Crystal, Space group, Case, Functional, E_form [eV per atom]
ordered RbAl0.5Ga0.5S2, C2, 1:1 superlattice, r2SCAN meta-GGA, -1.35
Ba2Au2In, Immm, -, DFT (PBEsol), -0.63